With PBE, we obtain for Ga3AlP4 (P3m1) a volumetric mass density of 3.584 g/cm³, a ⟨dNN⟩ of 2.381 angstrom, a lattice constant a of 3.882 angstrom, a unit-cell parameter c of 12.78 angstrom and an average distance from the P site to its 4 nearest neighbors of 2.384 angstrom.
With PBE, we obtain for In3Ga3AlAs7 (R3m) an enthalpy of formation of -0.29 eV atom⁻¹.